Calculations on a C atom (in C8H23HfN4; bonded to 3 H and C; one of 2 alike) of the adsorbed product of the step O-Hf(NEtMe)3* + Me2NNH2 → O-Hf(NEtMe)2(NHNMe2)* + HNEtMe (earlier: Hf(NEtMe)4 binds at O-H and loses NEtMe as HNEtMe) on α-cristobalite SiO2(101) with 4.9 single silanols per nm² (coverage 0.61 per nm²) with r2SCAN on r2SCAN+rVV10 geometries (remark: the product may have lower forms) yield a Bader effective charge of carbon in the ground state of 0.04 e, a Bader charge on core-ionised C, counting the hole's positive charge of -1.08 e, an adsorbate's uptake of Bader electrons in response to core ionisation (overstates the charge transfer) of 0.05 and a range of initial-state C 1s core-level shifts among like atoms (max − min) of 0.12 eV.